Calculated properties

When substitutional nickel on the aluminum site in rhombohedral LaAlO₃ (ground-state configuration in each charge state) is calculated with HSE06 (remark: rough, as the host's stress is far from linear; the supercell may bias an open shell's anisotropy; it may have changed its form; not checked against measurements), the formation energy at -2% (001) biaxial strain relative to the unstrained crystal, charge state -1, Fermi level at the valence band maximum is 233 meV. When a pair made of the nitrogen vacancy and substitutional tin on the gallium site in GaN (ground-state configuration in each charge state) is calculated with HSE06 (remark: it may have changed its form; not checked against measurements), the formation energy at -2% (001) biaxial strain relative to the unstrained crystal, charge state +1, Fermi level at the valence band maximum is 89 meV. When a pair made of substitutional silicon on the hafnium site and substitutional silicon on the hafnium site in m-HfO₂ (ground-state configuration in each charge state) is calculated with HSE06 (remark: it may have changed its form; not checked against measurements), the change in defect formation energy at -2% biaxial strain in the (001) plane for charge state 0 is -737 meV.